DFT results

Compound & Symmetry & Case & Method & Result \\
\hline
Sc2S3 & Fddd & (001) surface, 21.8 Å film & DFT (LDA) & ionization energy 5.6 eV \\
Cs2TlMnCl6 & Fm-3m & (110) surface, 11.2 Å film & DFT (LDA) & work function 5.3 eV \\